Computed values

Calculations on monoclinic W2GeSn3 (Cm) with PET-MAD-S 1.6 (machine-learned potential) yield a volume of 18 Å³/atom. Calculations on SrCa2NP (P4/mmm) with SevenNet-l3i5 (machine-learned potential) yield a volume of 23 Å³/atom. Calculations on orthorhombic TiTaRe2Mo2 (Imm2) (pressurized to 10 GPa) with r²SCAN yield a volume of 16 Å³/atom. With HSE06, we obtain for orthorhombic Si3GeC4 (Amm2) (pressurized to 12 GPa) a volume of 11 Å³/atom.